Computed values

At the r2SCAN+rVV10//rev-vdW-DF2 level, Co(CO)2(NO)* → Co(CO)(NO)* + CO* on Co(0001) (remark: this method puts whole depositions too far uphill; a ligand is bound by another atom than usual) shows a reaction energy with each species adsorbed separately of -0.21 eV.
At the scalar-relativistic Hartree-Fock level, the rhodium–xenon neutral-atom pair in isolation (collision: head-on, energy: CM frame, electronic state: lowest found) (remark: not checked against measurements) shows an apsis of the collision at 1 eV of 2.567 angstrom, an apsis of the collision at 3 eV of 2.193 angstrom, an apsis of the collision at 10 eV of 1.828 angstrom, an apsis of the collision at 30 eV of 1.543 angstrom, an apsis of the collision at 100 eV of 1.244 angstrom and an apsis of the collision at 300 eV of 0.989 angstrom.
At the ωB97X-D3(BJ) level, the TaBr4 + SiBrCl3 abstraction channel of the gas-phase TaBr5 + SiCl3 reaction shows a charge on Ta in the first product from Hirshfeld population analysis of 0.42 e, a new Si–Br bond length in the second product of 2.18 angstrom, a Mayer's bond order for the new silicon-bromine bond in the second-listed product of 1.25 and a Hirshfeld charge on Si in the second product of 0.32 e.
According to DD-RSH-CAM, a Te substitutional in diamond cubic silicon (remark: a less sure level; may be too deep) has a (0/1+) charge transition level above the VBM of 0.86 eV and a (0/1+) charge transition level below the CBM of 0.23 eV. Experiment gives Si (Fd-3m) a defect level below the conduction band of 0.202 eV (for Te, donor, thermal ionisation energy) and a defect level below the conduction band of 198.8 meV (for Te, donor, optical ionisation energy).
According to DFT-r2SCAN, a vacant Pd site on the Pd/Si-terminated (11-21) facet of Pd2Si (structure type Fe2P) (lowest-energy displacement pattern found for the top atoms in the termination's own unit cell) (remark: this method missed its lab check on pure metals' adatoms; the crystal distorts easily, so it may depend on the cell; the path runs obliquely to this direction) has a migration energy Em for motion along [11-2] of 1.00 eV, an Arrhenius activation energy for diffusion (formation + migration) in direction [11-2], stoichiometric material at 300 °C of 1.67 eV, an Em⊥, migration barrier perpendicular to the [11-2] direction of 1.00 eV and an Ea of diffusion ⊥ [11-2], formation energy included, stoichiometric crystal at 300 °C of 1.67 eV.
At the r2SCAN+rVV10 level, the reaction Hf-O + H2O → Hf-OH + H-O of one molecule with one Hf-O bond in amorphous Hf2Si2O5N2 (at one 2.11 Å bond picked as typical, with the attacked Hf bonded to 4 O and 2 N, and the leaving O to 1 Si and 2 Hf at angles of 97° and 100° to the bond, with the molecule beside it, before it reacts) (remark: a learned potential made the glass; other bonds change too) shows a QTAIM charge of the attacked Hf center of 2.53 e, a net atomic charge of the leaving O from Bader analysis of -1.47 e, a net atomic charge of the molecule's O from Bader analysis of -1.32 e and an atoms-in-molecules (AIM) net charge of the transferred hydrogen of 0.66 e.
According to ωB97X-D3(BJ), gaseous MgEt(OH) (name: ethyl(hydroxo)magnesium) has a Hirshfeld partial charge on magnesium of 0.70 e, a Hirshfeld charge on the ethyl group of -0.30 e and a q_Hirshfeld(OH) of -0.40 e.
At the PBEsol on r2SCAN geometries level, Cr on Ir's site at the antiphase boundary on (110) in IrAl [Pm-3m] (with a shift of 1/2[1-11], after sliding sideways from the ideal structure) (remark: not checked against measurements) shows a segregation energy at the site closest to the fault plane (negative = bound) of -0.113 eV.